Computed values

| crystal | space group | case | method | remark | result |
|---|---|---|---|---|---|
| Cd5ZnTe6 | R3, #146 | Te-site Se (site 3 of 4), substitution level 1/12 | HSE | - | calculated gap between filled and empty levels 1.585 eV |
| Pb7S4Se3 | P1, #1 | Se-site Te (site 2 of 3), substitution level 1/6 | WC | doubtful: it includes the strain energy of another functional's geometry | substitution energy 0.8 eV |
| Ag3Zn3In | P63/m | neutral Zn-on-Ag antisite, 28-atom cell, from the pure elements | HSE | doubtful: it includes the strain energy of another functional's geometry | formation energy 0.2 eV |
| VCr | Fd-3m, #227 | (111) face, t_film = 6.6 Å | SevenNet-0 (machine-learned potential) | - | surface energy 3.2 J/m2 |
| Pt3Cu2 | P-3m1, #164 | (10-10) face, t_film = 4.7 Å | r²SCAN | - | mean distance to the nearest neighbour 2.519 Å; distance between the film's outermost nuclei 4.136 Å; shortest distance between two atoms 2.482 Å |
| Ba3AsPS8 | P3m1, #156 | - | r²SCAN | doubtful: the cell and its end members may not have kept one structure | energy of mixing from Ba3P2S8 and Ba3As2S8 in the P-3m1 structure 1.972 meV/atom |
| K2CuVS4 | Fddd | (100) surface, 5.3 Å film | HSE | - | ionization potential 4.2 eV |
| Ga4AlN2As3 | R3m, #160 | neutral N vacancy (next to 4 Ga), 30 atoms per supercell | r²SCAN+D3(BJ) | - | density of states within about 0.4 eV of the Fermi level 0.185 states/eV per atom |
| TaRuCoGa | F-43m | - | r²SCAN | without LO-TO splitting | highest zone-center phonon 217 cm-1 |
| Nb3In | P4/mmm, #123 | - | GGA-PBEsol | - | density of states within about 0.4 eV of the Fermi level 0.653 states/eV per atom; shear modulus (Hill average) 63.12 GPa; Young's modulus (Hill average) 166.7 GPa; elastic constant C11 236.3 GPa; elastic constant C12 131.6 GPa; elastic constant C13 118.0 GPa |
| W2CrTeO12 | P1, #1 | neutral O self-interstitial, 32-atom supercell, elemental reference states | HSE | - | formation energy 1.6 eV |
| Hf2InN | R3m, #160 | neutral N self-interstitial, 28-atom supercell, elemental reference states | PET-OMat-S (machine-learned potential) | - | formation energy -0.2 eV |
| MgHfSb | P4/nmm, #129 | - | GGA-PBEsol | - | formation energy -0.5 eV/atom |
| Hf2TaGe6 | C222, #21 | neutral Hf vacancy, 36 atoms per supercell | HISS | - | density of states within about 0.4 eV of the Fermi level 0.257 states/eV per atom |
| Ba3Ag2Sn2 | - | (001) thin film, film thickness ~8 Å, plane indexed on the ordered lattice | HSEsol | - | work function 2.7 eV |
| SrGa2O4 | Ama2, #40 | - | HSE | - | lattice constant a 8.627 Å; lattice constant b 8.968 Å; lattice constant c 5.342 Å |